DFT results

When the etch step (*Si)SnF3 → *SiF + SnF2(g) (SnF2 leaving; once the site has reacted with 2 F2; Sn in place of the reacting Si atom) on F-terminated Si(100)-(2×1) (one F per dimer atom) (simulation cell of 1.18 nm²) is calculated with r2SCAN+rVV10 (remark: this method missed its lab check on barriers), the activation energy E$_{a}$ is 0.71 eV and the ΔE$_{overall}$ (maximum of later-state minus earlier-state energy, incl. desorption) is 1.26 eV. When the reaction Ga-O + CH3OH → Ga-OCH3 + H-O of one molecule with one Ga-O bond in InGaZnO$_{4}$ in the amorphous state (for cleavage of one 1.84 Å bond selected for a low transition-state energy, where the attacked Ga has 4 O neighbors and the departing O has 3 Ga neighbors, with angles of 114° and 152° to the bond at that O) is calculated with r2SCAN on r2SCAN+rVV10 geometries (remark: barely checked against measurements; a learned potential made the glass; other bonds change too; probably about 0.2 eV too low, to judge by coupled cluster on molecules; the search is unsure in glasses with a metal; includes the molecule's move from another atom, where it may react more easily; the attacked bond doesn't fully break; a higher saddle may lie on the way), the E$_{TS}$ − E(lowest state of the molecule beside the bond) is 0.46 eV.